{"compound": "hexagonal SiC", "space_group": "P6_3mc", "system": "silicon recoil atom, PKA in 4H (one of the polytype's inequivalent sites, bonds to 4 C), 192-atom supercell at 0 K, launched ~3° from [11-20], 37° from a nearest-neighbour bond, impact parameter 0.2 Å to the Si atom 3.1 Å in front, E_PKA = 56.3 eV, one trajectory", "method": "r2SCAN molecular dynamics", "PKA displacement at t = 3.44 fs [Å]": 0.66, "PKA displacement at t = 5.2 fs [Å]": 0.98, "PKA displacement at t = 7.71 fs [Å]": 1.39, "PKA displacement at t = 11.21 fs [Å]": 1.86, "PKA displacement at t = 16.75 fs [Å]": 2.24, "PKA displacement at t = 24.91 fs [Å]": 2.57}
{"compound": "Si2N2O", "system": "silicon recoil atom, sinoite-type, c < b < a setting, N_3O_1 site, 200-atom supercell, 0 K, PKA direction ~3° from [001], 12° from a nearest-neighbour bond direction, impact parameter 0.2 Å to the Si atom 4.8 Å ahead, one run with a 22.6 eV PKA", "method": "r2SCAN molecular dynamics", "PKA displacement at t = 3.61 fs [Å]": 0.43, "PKA displacement at t = 5.45 fs [Å]": 0.60, "PKA displacement at t = 7.49 fs [Å]": 0.73, "PKA displacement at t = 11.2 fs [Å]": 0.85, "PKA displacement at t = 16.95 fs [Å]": 0.94, "PKA displacement at t = 25.17 fs [Å]": 0.97}